transition-state theory on r2SCAN+rVV10 run on a-SiO2 with a surface OH coverage of 4.1 per nm², reaction OH* + MeSO3H → O3SMe* + H2O (MeSO3H = methanesulfonic acid), 10 Pa gas pressure, 1.45 nm² cell (remark: not checked against measurements; one patch of a glass that a learned potential made; the slab has a lower form) finished: Arrhenius activation energy of desorption of the gaseous product (250 °C) = 0.33 eV, log10 of the prefactor of desorption of the gaseous product in s⁻¹ (250 °C) = 15.0, log10 of the rate constant of desorption of the gaseous product in s⁻¹ (250 °C) = 11.9